Hg2Mg3SSe4 (R3m), +2.4% uniaxial strain along [0001]
functional: MS0
calculated minimum direct band gap: 0.391 eV

Ag2CdBr2I2 (P1)
functional: HSE06
calculated minimum direct band gap: 2.954 eV
Voigt–Reuss–Hill shear modulus: 4.82 GPa
VRH-averaged elastic modulus E: 12.60 GPa
VRH Poisson's ratio: 0.307
aggregate compressional wave velocity V_P: 1.900 km s⁻¹
speed of sound (shear waves, polycrystal): 1.003 km s⁻¹

C6H14N4O4Te2 (P-1, #2), at 1 GPa
functional: HSE06+D3(BJ)
calculated minimum direct band gap: 2.525 eV

barium hexafluoronickelate(IV) (R-3m, #166), +4.5% biaxial strain in the (0001) plane
functional: AM05
calculated minimum direct band gap: 1.512 eV

InLaO4Sr (I4mm, #107)
functional: HSE06
calculated minimum direct band gap: 5.162 eV
m_h* (harmonic average over directions): 0.678 m_e

Al2In3PSb4 (C2, #5), +3% biaxial strain in the (001) plane
functional: HSE06
calculated minimum direct band gap: 0.724 eV
m_h* (harmonic average over directions): 0.116 m_e
E(ε) − E(0): 15.58 meV/atom
average in-plane stress (tensile positive): 2.663 GPa

C7H5I2NO2 (P-1, #2)
functional: r2SCAN
calculated minimum direct band gap: 2.839 eV

Bi2GeO5 (Cmc21, #36), -3.6% uniaxial strain along [010], other dimensions held
functional: PBEsol
calculated minimum direct band gap: 2.654 eV
measured: Bi2GeO5 (orthorhombic, Cmc21): optical gap 3.35 eV (powder, nanostructure, from absorption edge near 370 nm, nanosheet microflowers, UV-vis diffuse reflectance)

Ba3CaO6Sr2 (C2, #5)
functional: mBJ
calculated minimum direct band gap: 4.071 eV

GeO3Sn (P21/m, #11)
functional: HSE06+D3
calculated minimum direct band gap: 2.851 eV

As3I2NaO4 (Amm2, #38), at 4 GPa
functional: M06
calculated minimum direct band gap: 2.737 eV

TlInF6 (R-3)
functional: HSE06
remark: doubtful: it relaxed to a cell whose proportions differ from the given one's by over 8%
calculated minimum direct band gap: 4.562 eV
m_h* (harmonic average over directions): 1.307 m_e

Y3Sc3Al2N8 (R3m), +0.75% uniaxial strain along [1-100]
functional: HISS
calculated minimum direct band gap: 2.415 eV
E(ε) − E(0): 0.585 meV/atom
uniaxial stress σ (positive in tension): 2.124 GPa

C11H7N (P21, #4), at 6 GPa
functional: N12-SX
calculated minimum direct band gap: 3.172 eV

AuBaScTe3 (Cmcm, #63), -1.6% biaxial strain in the (001) plane
functional: HSE06
calculated minimum direct band gap: 1.129 eV
E(ε) − E(0): 4.754 meV/atom
average in-plane stress (tensile positive): -1.617 GPa

Al3GaInP5 (R3m, #160)
functional: LDA
calculated minimum direct band gap: 1.190 eV

hexagonal chromium disilicide, +1% uniaxial strain along [0001]
functional: HSE06
calculated minimum direct band gap: 1.494 eV
measured: unstrained CrSi2 (P6222): smallest direct gap 0.67 eV (optical absorption)

sodium pyrosilicate (P2/c, #13)
functional: evGW0@PBEsol
calculated minimum direct band gap: 6.482 eV

Ge2Bi2S5, sheet
functional: evGW0@PBEsol
calculated minimum direct band gap: 1.132 eV

cubic perovskite strontium metasilicate
functional: WC
calculated minimum direct band gap: 3.704 eV

HfO4Sn (Pm, #6)
functional: TASK
remark: doubtful: the cells may differ in a second way, such as a distortion that only some of them made, so their differences needn't come from the stated change
calculated minimum direct band gap: 3.615 eV

FrAg2CuTe2 (C2/m), on the lattice of FrAg2CuSe2
functional: PBEsol
calculated minimum direct band gap: 1.445 eV

SbInO3 (Pnma), +3.6% shear strain between [010] and [001]
functional: PBEsol
calculated minimum direct band gap: 1.833 eV

Br5ClHf2 (Amm2, #38)
functional: r2SCAN+D3(BJ)
calculated minimum direct band gap: 0.482 eV